Computed values

At the ωB97M-V/SMD//B3LYP-D4 level, the first transition state in the aqueous oxidation of the Si-Si bond of SiF3-SiH3 (a cluster model of silicon) by peracetic acid (3 further explicit waters, etchant at 1 mol/L, multistep oxidation; at this point: Si-O forms and H transfer) shows a Wiberg bond order (WBO) of the silicon–silicon bond to the leaving group of 0.92, a partial charge on the central Si from IAO population analysis of 1.64 e, a leaving Si atom charge (IAO) of 0.33 e and a Si-O Wiberg bond order (forming bond) of 0.27.
According to ωB97M-V/SMD//B3LYP-D4, the first intermediate in the aqueous cleavage of the Si-Si bond of Si(OSiH3)(SiH3)(OH)-SiH3 (a cluster model of silicon with oxygen) by water (3 further explicit waters, in pure water, associative path; at this point: adduct) has a Wiberg bond order (WBO) of the silicon–silicon bond to the leaving group of 0.90, a partial charge on the central Si from IAO population analysis of 1.11 e and a leaving Si atom charge (IAO) of 0.29 e.
According to ωB97M-V/SMD//B3LYP-D4, the intermediate in the aqueous cleavage of the Si-Si bond of Si(OH)3-SiH3 (a cluster model of silicon) by OH⁻ (4 further explicit waters, etchant at 1 mol/L, associative path; at this point: adduct) has a Wiberg bond order (WBO) of the silicon–silicon bond to the leaving group of 0.85, a partial charge on the central Si from IAO population analysis of 1.52 e and a leaving Si atom charge (IAO) of 0.24 e.
According to ωB97M-V/SMD//B3LYP-D4, the transition state in the aqueous oxidation of the Si-Si bond of SiH3-SiH3 (a cluster model of silicon) by peracetic acid with HF (3 further explicit waters, etchant at 1 mol/L, its parts already together, one-step oxidation; at this point: 2 Si-O bonds form, Si-Si breaks, O-O breaks and 4 H transfers) has a Wiberg bond order (WBO) of the silicon–silicon bond to the leaving group of 0.78, a partial charge on the central Si from IAO population analysis of 0.60 e, a leaving Si atom charge (IAO) of 0.34 e and a Si-O Wiberg bond order (forming bond) of 0.40.